Task: estimate the r²SCAN+SOC result for indium-site tin in InSc<sub>2</sub>Se (R-3m) (1 in 7).
Answer: near-Fermi-level density of states (DOS, window half-width ≈ 0.4 eV) 0.453 states/eV per atom

Q: What does MACE-MPA-0 (machine-learned potential) give for NaBTiO<sub>4</sub> (I-4)?
A: The Hill shear modulus is 33.67 GPa, the Young's modulus E in the Hill approximation is 83.90 GPa, the elastic modulus C<sub>11</sub> is 110.5 GPa, the elastic modulus C<sub>12</sub> is 18.64 GPa, the elastic modulus C<sub>13</sub> is 34.88 GPa and the elastic modulus C<sub>33</sub> is 97.64 GPa.

Task: estimate the DFT-LDA result for a thin film exposing the (110) face of FeLiCs<sub>2</sub>Cl<sub>6</sub> (about 14 Å thick) (remark: not the ground state).
Answer: largest single-site spin moment (m<sub>max</sub>) 3.837 μ_B

Task: estimate the r2SCAN meta-GGA result for gold-site mercury in AuZrGe<sub>2</sub> (C2/m) (1 in 8).
Answer: energy of substitution 0.6 eV